DFT results

r2SCAN predicts that Hf2VPt9 (space group P4/mmm) has a ⟨q_Bader⟩(Hf) of 2.00 e, a ⟨q_Bader⟩(V) of 1.41 e and a ⟨q_Bader⟩(Pt) of -0.60 e.
r2SCAN predicts that Hf3Co2Zn (space group P4/mmm) has a ⟨q_Bader⟩(Hf) of 1.28 e, a ⟨q_Bader⟩(Co) of -1.37 e and a ⟨q_Bader⟩(Zn) of -1.09 e.
r2SCAN gives EuScIn6 (space group P4/mmm) a ⟨q_Bader⟩(Eu) of 1.12 e, a ⟨q_Bader⟩(Sc) of 1.38 e and a ⟨q_Bader⟩(In) of -0.42 e.
r2SCAN gives Ca3CdON2 (space group P4/mmm) a ⟨q_Bader⟩(Ca) of 1.48 e, a ⟨q_Bader⟩(Cd) of 0.44 e, a ⟨q_Bader⟩(O) of -1.52 e and a ⟨q_Bader⟩(N) of -1.68 e.